Within GGA-PBE, the (11-20) surface of L11 CoPt in R-3m (5.4 Å film) is found to have a surface formation energy of 1.96 J m⁻².
Within PW91, a sheet of Sb2Se2Te (under -1.6% of biaxial strain in its plane) (remark: doubtful) is found to have an ionisation energy of 5.04 eV.